First-principles data

Task: estimate the DFT-r2SCAN result for In₂PtRhBa [P4/nmm, No. 129].
Answer: calculated band gap 0.00 eV

Task: estimate the DFT-r2SCAN result for MnGa2Al6 [P-62m].
Answer: zz component of the Mn electric-field-gradient tensor in its principal axis system 0.60 ×10²¹ V/m², electric field gradient asymmetry η at the manganese nucleus 0.00, size of the Mn NMR quadrupolar coupling C_Q 4.83 MHz, highest zero-field quadrupole resonance frequency of the Mn nuclei 1.45 MHz, zz component of the Ga electric-field-gradient tensor in its principal axis system 6.16 ×10²¹ V/m² and electric field gradient asymmetry η at the gallium nucleus 0.00

Task: estimate the DFT-r2SCAN result for MgAu6Sb [P4/mmm].
Answer: ε_2^inter(0.5 eV) 72, ε_2^inter(0.75 eV) 54, ε_2^inter(1 eV) 51, ε_2^inter(1.25 eV) 44, ε_2^inter(1.5 eV) 31 and ε_2^inter(2 eV) 15

Q: What does DFT-r2SCAN give for SnNa₂GeO₅ [P4/nmm, No. 129]?
A: The Ge 4p electron count per atom (filled states) is 1.0, the barycentre of the filled part of the Ge 4p band referenced to the valence band edge E_v is -3.86 eV, the O 2p electron count per atom (filled states) is 5.1 and the barycentre of the filled part of the O 2p band referenced to the valence band edge E_v is -1.95 eV.

Task: estimate the r²SCAN+U result for Ta₃MnBa₄O₁₂ [Im3̄m, No. 229].
Answer: density of states at the Fermi energy including spin-orbit interaction 0.18 per eV per atom

Task: estimate the r²SCAN+rVV10 result for C₁₂H₁₀Br₂O₃ [P1̄, No. 2].
Answer: closest C–H contact distance 1.08 Å, closest C–O contact distance 1.21 Å, C–C nearest-neighbor distance 1.34 Å and closest C–Br contact distance 1.88 Å

Task: estimate the r²SCAN+rVV10 result for C₁₂H₁₂CuN₈ [P1̄, No. 2].
Answer: VB effective density of states at room temperature 8.1e+20 cm^-3, ΔE to next VB (same spin) 0.03 eV and absolute VBM↑–VBM↓ separation 0.00 eV

Task: estimate the DFT-r2SCAN result for Pt₂O₂F₃ [C2/c, No. 15].
Answer: B/G ratio 3.27, P-wave velocity V_P 4.20 km s⁻¹, sound velocity v_T (shear mode) 1.96 km s⁻¹, average sound speed v_avg 2.20 km s⁻¹, Debye characteristic temperature 288 K and minimal lattice thermal conductivity (k_min) 0.87 W/(m K)